First-principles data

dissociation of adsorbed CoH(PF3) into adsorbed Co(PF3) and H on Co(0001); harmonic transition-state theory on r2SCAN+rVV10//rev-vdW-DF2 (remark: the same calculation in rev-vdW-DF2 missed its lab check on barriers; a bond is so stretched that an adsorbate may be little more than its pieces; a ligand is bound by another atom than usual); base-10 logarithm of the per-site reverse rate constant in s⁻¹ at 300 °C and unit coverages: 11.3
reaction Ru(EtCp)(dmpd)* → Ru(EtCp)* + dmpd* on Ru(0001), dmpd: 2,4-dimethylpentadienyl; harmonic transition-state theory on optB88-vdW//rev-vdW-DF2 (remark: the same calculation in rev-vdW-DF2 missed its lab check on barriers; only an estimate, as no saddle converged); base-10 logarithm of the per-site reverse rate constant in s⁻¹ at 300 °C and unit coverages: -17.6; log10 of the fraction of gas-phase collisions with the surface that lead to reaction at 300 °C: 0.0
H transfer to the surface, BH2OC(CF3)(CHC(CF3)(O))* → BHOC(CF3)(CHC(CF3)(O))* + H*, on Ir(111); harmonic transition-state theory on RPBE//rev-vdW-DF2 (remark: the saddle has no imaginary mode on a rigid slab; the barrier may be too low, as DFT didn't follow the whole path; the barrier may be far too high, as the path may not begin at the reactant's lowest pose); base-10 logarithm of the per-site reverse rate constant in s⁻¹ at 300 °C and unit coverages: 4.6; log10 of the fraction of gas-phase collisions with the surface that lead to reaction at 300 °C: -11.5
CH3C(CH2)NC* → CH2C(CH2)NC* + H* on Ni/Si-terminated NiSi(111); harmonic transition-state theory on r2SCAN+rVV10//rev-vdW-DF2 (remark: the same calculation in rev-vdW-DF2 missed its lab check on barriers; the barrier may be far too high, as the path may not begin at the reactant's lowest pose); base-10 logarithm of the per-site reverse rate constant in s⁻¹ at 300 °C and unit coverages: 1.7
reaction step from MoO2F2* and Si(CH3)3* to MoO2F* and SiF(CH3)3* on the Mo(110) facet; harmonic transition-state theory on r2SCAN+rVV10//rev-vdW-DF2 (remark: the same calculation in rev-vdW-DF2 missed its lab check on barriers; only an estimate, as no saddle converged; further bonds break past the saddle); base-10 logarithm of the per-site reverse rate constant in s⁻¹ at 300 °C and unit coverages: 2.1
dissociation of adsorbed Ti(CH3)Cl3 into adsorbed Ti(CH3)Cl2 and an adsorbed Cl atom on Al-terminated γ-TiAl(110); harmonic transition-state theory on RPBE//rev-vdW-DF2 (remark: may include the slab's own magnetism); base-10 logarithm of the per-site reverse rate constant in s⁻¹ at 300 °C and unit coverages: 11.9
the reaction Al(CH3CH(CH2)CH3)2(iPr-amd)* → Al(CH3CH(CH2)CH3)2* + iPr-amd* on Al-terminated θ-CuAl2(001), iPr-amd: N,N'-diisopropylacetamidinate; harmonic transition-state theory on RPBE//rev-vdW-DF2; base-10 logarithm of the per-site reverse rate constant in s⁻¹ at 300 °C and unit coverages: 0.0; log10 of the fraction of gas-phase collisions with the surface that lead to reaction at 300 °C: -22.2
the reaction CH2NC* → CHNC* + H* on Sc/Si-terminated ScSi(010) (axes c < a < b); harmonic transition-state theory on rev-vdW-DF2 (remark: this method missed its lab check on barriers; the program warned about an electronic state); base-10 logarithm of the per-site reverse rate constant in s⁻¹ at 300 °C and unit coverages: 6.2